{"formula": "Zn2SnGeAs4", "sg": "C2", "xc": "r²SCAN", "cell volume per atom [Å3/atom]": 23.9}
{"formula": "ZrIr3B4", "sg": "P6_3/m", "case": "Hf_Zr center, 16.7% Hf-doped", "xc": "r2SCAN+SOC", "electronic density of states near the Fermi level (within about 0.4 eV) [states/eV per atom]": 0.275}
{"formula": "In2Au2Sn3", "sg": "I4mm", "xc": "r²SCAN", "electronic density of states near the Fermi level (within about 0.4 eV) [states/eV per atom]": 0.389}
{"formula": "RhAg8", "sg": "I4/mmm", "case": "V_Ag⁰ center (next to 10 Ag and 2 Rh), 27-atom supercell", "xc": "r2SCAN+D3(BJ)-ATM", "electronic density of states near the Fermi level (within about 0.4 eV) [states/eV per atom]": 0.459}